Simulation summary

When the (110) facet of tetragonal dihafnium silicide (Hf₂Si) [I4/mcm] is calculated with r²SCAN, the surface energy γ is 2.66 J m-2.
We ran r²SCAN on the (0001) surface of CaLa2Cu3Si3 [P-6m2] (another cut) and found that its surface energy γ is 1.23 J m-2.
We ran r²SCAN on the (011̄1) facet of trigonal Al₄CaNi₂Si₃ [P3̄m1] (ISPIN = 1) and found that its surface energy γ is 1.17 J m-2.
When the (101) surface of gamma-ZrH [P42/mmc] is calculated with r²SCAN+rVV10, the surface energy γ is 1.83 J m-2.
When the (134̄1) facet of rhombohedral BaBe₆Ni₁₂ [R3̄m] (ISPIN = 1) is calculated with r²SCAN, the surface energy γ is 2.00 J m-2.
When the (101) facet of orthorhombic HfLuMgN₃ [Imm2] is calculated with r²SCAN (remark: may be polar), the surface energy γ is 2.06 J m-2.
When the (211) facet of cubic Ga₃Lu [Pm3̄m] is calculated with PBE, the surface energy γ is 0.87 J m-2.
We ran r²SCAN+rVV10 on the (001) surface of K2Yb5Si12 [P-4m2] and found that its surface energy γ is 0.16 J m-2.
When the (010) facet of orthorhombic LiMo₂Ni₆ [Immm] (another termination, nonmagnetic calculation) is calculated with r²SCAN, the surface energy γ is 1.34 J m-2.
When the (221) facet of CsCl-type InRh [Pm3̄m] is calculated with r²SCAN+rVV10, the surface energy γ is 1.76 J m-2.
When the (110) facet of orthorhombic CsCuO [Cmcm] is calculated with r²SCAN+rVV10, the surface energy γ is 0.26 J m-2.
When the (100) facet of tetragonal AsSZr [P4/nmm] is calculated with r²SCAN+rVV10, the surface energy γ is 0.87 J m-2.
We ran r²SCAN on the (110) facet of cubic NbZr [Pm3̄m] and found that its surface energy γ is 1.72 J m-2.
When the (021) facet of orthorhombic Ga₂MgNi [Cmcm] (ISPIN = 1) is calculated with r²SCAN, the surface energy γ is 1.21 J m-2.
When the (112) facet of tetragonal Ga₂Th [I4₁/amd] is calculated with PBE, the surface energy γ is 1.10 J m-2.
When the (101) facet of tetragonal CoV [P4/mmm] (ISPIN = 1) is calculated with PBE, the surface energy γ is 2.39 J m-2.
When the (001) facet of monoclinic Hf₄Re₃W₉Y₂ [C2/m] (alternative termination) is calculated with PBE, the surface energy γ is 2.26 J m-2.
We ran PBE on the (100) facet of B19 IrW and found that its surface energy γ is 2.65 J m-2.
We ran PBE on the (0001) facet of hexagonal CdCsPt₂ [P6₃/mmc] and found that its surface energy γ is 0.27 J m-2.
When the (100) facet of cubic CuMgSn [F4̄3m] is calculated with r²SCAN, the surface energy γ is 1.15 J m-2.
When the (100) facet of tetragonal CsP₃Pt₄ [P4/mmm] is calculated with r²SCAN+rVV10, the surface energy γ is 0.76 J m-2.
We ran r²SCAN+rVV10 on the (110) surface of LuIrBi [F-43m] and found that its surface energy γ is 1.36 J m-2.
We ran r²SCAN+rVV10 on the (010) facet of orthorhombic RuTh [Cmcm] and found that its surface energy γ is 1.17 J m-2.
We ran r²SCAN on the (213̄0) facet of hexagonal Hf₂NiPt₅ [P6̄2m] (ISPIN = 1) and found that its surface energy γ is 2.18 J m-2.